First-principles data

Q: What does GGA-PBEsol give for a (100)-oriented surface of Pt-Ni compound PtNi2 (Immm) (5.3 Å slab)?
A: The electronic DOS in a window of about ±0.2 eV centered on the Fermi energy is 1.954 states/eV per atom, the spin polarisation of the electronic states near the Fermi level is -77.70 % and the maximum local spin moment is 0.886 Bohr magnetons.

Q: What does GGA-PBEsol give for a (010)-oriented surface of Zr2NbCN2 (Imm2) (6.8 Å slab) (remark: doubtful)?
A: The electronic DOS in a window of about ±0.2 eV centered on the Fermi energy is 0.293 states/eV per atom.

Task: estimate the LDA result for a (010)-oriented surface of Ni-Al compound NiAl3 (C2/m) (4.2 Å slab) (remark: doubtful: the average over energy may be far from the value at the Fermi level itself, and can even change the other way).
Answer: electronic DOS in a window of about ±0.2 eV centered on the Fermi energy 0.465 states/eV per atom

Task: estimate the GGA-PBE result for the Si_N defect (site 2 of 4) in TlIn3N4 (thallium indium nitride) (P3m1) (x_Si = 6.25%).
Answer: calculated HOMO-LUMO energy gap ΔEHL 0.000 eV

Task: estimate the PET-OMat-S (machine-learned potential) result for the Sb_Pb defect in PbTiO3 (lead titanium oxide) (P-1) (on 1 of 8 sublattice sites).
Answer: ΔE_sub 0.3 eV

Q: What does PW91 give for the (100) surface of HfTiSi2 (Pmn21) (3.7 Å film) (remark: doubtful: it includes the strain energy of another functional's geometry)?
A: The γ_surf is 1.9 J m-2.

Q: What does GGA-PBEsol give for a (0001)-oriented surface of Bi-I (3.9 Å slab)?
A: The γ_surf is 0.2 J m-2.
In experiments on Bi (phase not stated), the mean surface energy is 0.501 J/m² (509 to 518 K).

Q: What does GGA-PBEsol give for the Ni_Pt defect in Pt-Al compound Pt2Al3 (P-3m1) (on 1 of 12 sublattice sites)?
A: The electronic DOS in a window of about ±0.4 eV centered on the Fermi energy is 0.197 states/eV per atom.